Computed values

C28H26N4O4 in P-1, No. 2; r2SCAN+rVV10; mean Bader basin volume (C): 10.3 Å³; mean Bader basin volume (H): 6.0 Å³; mean Bader basin volume (O): 17.7 Å³; mean Bader basin volume (N): 14.9 Å³
Cu2Y5Te in I4/mcm, No. 140; r2SCAN; calculated band gap: 0.0 eV
Zn16CuY2 in R3m, No. 160; r2SCAN; absorption of a small sphere in water (400 to 700 nm): 10 μm²/μm³; absorption of a small sphere in water (700 to 1350 nm): 4.9 μm²/μm³
Ag2BiCl5 in C2/c; r2SCAN+rVV10; mean electron effective mass: 0.90 electron masses
CoGeF6 in R-3; r2SCAN+U; electrons per atom (filled shells, Co 3d): 7.1; band centre from the valence band top (filled shells, Co 3d): -2.00 eV; electrons per atom (filled shells, Ge 4s): 0.5; band centre from the valence band top (filled shells, Ge 4s): -8.94 eV; electrons per atom (filled shells, Ge 4p): 0.7; band centre from the valence band top (filled shells, Ge 4p): -6.05 eV
W in Pm-3n; r2SCAN; states at the Fermi level per eV per atom of its element (W 5d): 0.27
CuNi3FeLa in P-6m2, No. 187; r2SCAN; volume: 15 Å³ per atom
ordered Ga0.5Al0.5Cl2 in Pnna, No. 52; r2SCAN+rVV10; elastic constant (C11): 32.5 GPa; elastic constant (C12): 12.9 GPa; elastic constant (C13): 9.7 GPa; elastic constant (C22): 24.8 GPa; elastic constant (C23): 7.4 GPa; elastic constant (C33): 28.5 GPa
LaMgAu2Ga2 in P-3m1; r2SCAN; electrons per atom (filled shells, La 5d): 2.1; band centre from the Fermi level (filled shells, La 5d): -2.26 eV; electrons per atom (filled shells, La 4f): 0.1; band centre from the Fermi level (filled shells, La 4f): -1.79 eV; electrons per atom (filled shells, Au 5d): 9.6; band centre from the Fermi level (filled shells, Au 5d): -5.15 eV
VRb3O3Se in P21/m, No. 11; r2SCAN shifted to the HSE06 gap; refractive index at 589 nm (at 49° from c): 1.85; refractive index at 589 nm (along b): 1.85; refractive index at 589 nm (at 36° from a): 1.98
filled skutterudite Fe4CeP12; r2SCAN; mean Bader charge (Ce): 1.64 e; mean Bader charge (Fe): 0.27 e; mean Bader charge (P): -0.23 e
Ta4CS5 in C2/m, No. 12; r2SCAN; volume: 17 Å³ per atom
Mg4GeSi in R-3m; r2SCAN; volume: 21 Å³ per atom
Mn3Sn5Br16 in Cm; r2SCAN+U+rVV10; sizes of spin moments (with spin-orbit coupling, Mn): 4.56 μB; net spin moment (with spin-orbit coupling): 5.00 μB per formula unit
C9H20LiN3O2S in P-1, No. 2; r2SCAN+rVV10; elastic constant (C24): 1.7 GPa; elastic constant (C25): -0.6 GPa; elastic constant (C26): 0.3 GPa; elastic constant (C34): -0.8 GPa; elastic constant (C35): -0.2 GPa; elastic constant (C36): 0.3 GPa
Rh2YB in P6222, No. 180; r2SCAN (remark: metallic, and in good metals electrons carry most of the heat); bulk over shear modulus: 3.45; longitudinal sound speed: 5.35 km/s; transverse sound speed: 2.45 km/s; mean sound speed: 2.76 km/s; Debye temperature: 330 K; minimum lattice thermal conductivity: 0.92 W/(m K)
Pt4Sr3As4 in Pmmm, No. 47; r2SCAN; electrons per atom (filled shells, Pt 5d): 9.1; band centre from the Fermi level (filled shells, Pt 5d): -3.26 eV; electrons per atom (filled shells, As 4s): 1.7; band centre from the Fermi level (filled shells, As 4s): -11.56 eV; electrons per atom (filled shells, As 4p): 3.9; band centre from the Fermi level (filled shells, As 4p): -3.72 eV
Zr4GeC2Sb in P-6m2, No. 187; r2SCAN; band centre from the Fermi level (filled shells, C 2p): -3.37 eV; electrons per atom (filled shells, Sb 5s): 1.6; band centre from the Fermi level (filled shells, Sb 5s): -10.04 eV; electrons per atom (filled shells, Sb 5p): 3.5; band centre from the Fermi level (filled shells, Sb 5p): -3.58 eV
ZnPdRhTi in I-4m2, No. 119; r2SCAN; field gradient Vzz (Ti): -0.68 ×10²¹ V/m²; field gradient's asymmetry (Ti): 0.00; quadrupole coupling size (Ti): 4.05 MHz; highest NQR line (Ti): 0.868 MHz; field gradient Vzz (Rh): 2.71 ×10²¹ V/m²; field gradient's asymmetry (Rh): 0.00
Au5Pd in Cmmm, No. 65; r2SCAN (remark: metallic, and in good metals electrons carry most of the heat); bulk over shear modulus: 6.30; longitudinal sound speed: 3.29 km/s; transverse sound speed: 1.19 km/s; mean sound speed: 1.35 km/s; Debye temperature: 157 K; minimum lattice thermal conductivity: 0.48 W/(m K)
InCuPoSe in I212121, No. 24; r2SCAN+rVV10; permittivity at 633 nm (ε1): 7.2; permittivity at 633 nm (ε2): 8.5
KGe3TaO9 in P-6c2, No. 188; r2SCAN; field gradient Vzz (K): 1.77 ×10²¹ V/m²; field gradient's asymmetry (K): 0.00; quadrupole coupling size (K): 2.58 MHz; highest NQR line (K): 1.29 MHz; field gradient Vzz (Ge): 4.85 ×10²¹ V/m²; field gradient's asymmetry (Ge): 0.45
NaMg4As3 in R-3m; r2SCAN; nearest neighbours (Mg–As): 2.56 Å; nearest neighbours (Na–As): 3.16 Å
FeCu6Zn3 in P21/m; r2SCAN; mean Bader charge (Fe): 0.26 e; mean Bader charge (Cu): -0.13 e; mean Bader charge (Zn): 0.17 e